DFT results

PBEsol run on orthorhombic Co2Si (100), 7.2 Å film finished: mean nearest-neighbor separation = 2.274 Å, distance between the top and bottom atomic planes of the slab = 6.347 Å, shortest interatomic contact = 2.213 Å
PBE run on rhombohedral ordered CdS0.8Se0.2 (11-20) (#160), 8.5 Å film finished: mean nearest-neighbor separation = 2.518 Å, distance between the top and bottom atomic planes of the slab = 7.096 Å, shortest interatomic contact = 2.486 Å